Calculated properties

orthorhombic antimony selenide (Pnma, #62), vanadium substitutional on Sb, at the 4c position, 5 × Se at ⟨d⟩ = 2.84 Å by HSE06 -> nearest-neighbour V–Se distance, charge state -2 2.62 Å, off-center displacement of V (charge state -2) 0.27 Å
MgZn3Se4 (P-43m), vanadium (V, which isn't a vacancy) on Mg's site, an ordered alloy by r²SCAN -> nearest-neighbour V–Se distance, charge state +1 2.47 Å, off-center displacement of V (charge state +1) 0.00 Å, nearest-neighbour V–Se distance, charge state 0 2.54 Å, off-center displacement of V (charge state 0) 0.17 Å